CsInBr3 [R-3], neutral Br monovacancy, 30-site supercell, all Δμ = 0 relative to the elemental phases / MACE-MPA-0 (machine-learned potential) / formation energy 1.61 eV
Y8Si3Te3Se [R-3m], neutral Se antisite on the Si site, 30-site supercell, all Δμ = 0 relative to the elemental phases / r2SCAN+D3(BJ)-ATM / formation energy -2.32 eV
ordered AlP0.4Sb0.6 [R3m] / r²SCAN / hole mass (harmonic mean over directions) 0.257 m_e
Ta7Nb [I4/mmm] / PBEsol+SOC / density of states within about 0.4 eV of the Fermi level 1.406 states/eV per atom
(11-20)-oriented Sc2AuGa3 surface [P3m1], 10.8 Å thick film / AM05 / theoretical band gap 0.00 eV
TaRh [P4/nmm], Hf atom occupying a Ta lattice site, 1 of 16 replaced / BEEF-vdW (remark: doubtful: it includes the strain energy of another functional's geometry) / substitution energy -0.29 eV
Na4MgSiGeSe6 [P1] / HSE / energy of mixing from Na4MgSi2Se6 and Na4MgGe2Se6 in the C2 structure -1.314 meV/atom
PtTeSeS3 [P1] / rVV10 / density of states within about 0.4 eV of the Fermi level 0.279 states/eV per atom / shear modulus (Hill average) 16.48 GPa / Young's modulus (Hill average) 42.41 GPa / energy of mixing from PtTeSe4 and PtTeS4 in the C2/m structure 6.111 meV/atom / Poisson's ratio (Hill average) 0.287
(010)-oriented V3Cu surface [Cmmm], 9.7 Å thick film / r²SCAN / work function 4.47 eV
ordered Y4Ge2.5Sn0.5 [I-4] / LDA / density of states within about 0.4 eV of the Fermi level 0.442 states/eV per atom
Na3VBr6 [C2] / GGA-PBEsol / volume 28.6 Å³/atom
(0001)-oriented Bi3Se3O surface [P63/m], 15.1 Å thick film / r²SCAN / surface energy 0.18 J/m2
SbAs5S3Se6 [Cm] / rev-vdW-DF2 / median energy of the optical transitions 2.150 eV / energy of mixing from Sb2SSe2 and As2SSe2 in the R-3m structure 5.637 meV/atom
La4RuAu3 [Pmm2] / PET-OMAD-S (machine-learned potential) (remark: doubtful: it relaxed to a cell whose proportions differ from the given one's by over 8%) / elastic Debye temperature 134.9 K
LaRuSi2 [P21/m] / r²SCAN / volume 19.1 Å³/atom
Zr3PbO8 [I-42m], neutral O monovacancy (3-fold site), 24-site supercell, all Δμ = 0 relative to the elemental phases / r²SCAN / formation energy 2.32 eV
ZrF4 [Ccce], two-dimensional crystal, N = 2 layers / r2SCAN+D3(BJ) / hole mass (harmonic mean over directions) 2.147 m_e
TiVN [P3m1] / HSE (remark: doubtful: it includes the strain energy of another functional's geometry) / formation energy -1.24 eV/atom
Sr6CuAg5Zn6 [P-62m] / GGA-PBEsol / formation energy -0.17 eV/atom
SrAg2Zn [R3m] / GGA-PBEsol / density of states within about 0.4 eV of the Fermi level 0.424 states/eV per atom
Co4Ni [C2/m] / rev-vdW-DF2+SOC / net magnetic moment 1.38 μB/atom
Ni2SiO4 [Fd-3m], Na substituting for Ni, 1 in 16 / HSE (remark: doubtful: it includes the strain energy of another functional's geometry) / substitution energy 2.14 eV
D0c Pt3Al, Mn atom occupying an Al lattice site, 1 of 8 replaced / r²SCAN / substitution energy 1.31 eV
ordered TiMnCoSn0.75Ge0.25 [P-43m] / HSE / energy of mixing from TiMnCoGe and TiMnCoSn in the F-43m structure 14.47 meV/atom
Ca2GeP2 [Cmc21] / r2SCAN+D3(BJ) / formation energy -0.97 eV/atom
SnPtSe4 [P-3m1], neutral Pt monovacancy, 48 atoms/cell / r2SCAN+D3(BJ) / theoretical gap between filled and empty levels 0.035 eV
stannite Cu2ZnGeS4 [I-42m], Sn atom occupying a S lattice site, 1 of 16 replaced / MACE-MPA-0 (machine-learned potential) / substitution energy 1.97 eV
Au3Ag3In2 [P3m1], neutral In vacancy (next to 3 Ag and 6 In), 32-atom cell / HSE / density of states within about 0.4 eV of the Fermi level 0.282 states/eV per atom
(110)-oriented VWMoRu surface [F-43m], 8.7 Å thick film / HSE (remark: doubtful: it includes the strain energy of another functional's geometry) / surface energy 3.05 J/m2
(010)-oriented W2Ga2Al7 surface [C2/m], 4.1 Å thick film / GGA-PBEsol / work function 4.00 eV
Ag5Al7 [Cmmm], Sn substituting for Al (next to 7 Ag and 5 Al), 14.3% Sn / GGA-PBEsol / density of states within about 0.4 eV of the Fermi level 0.293 states/eV per atom
Li2NiIn [F-43m] / r²SCAN / lattice constant a 6.158 Å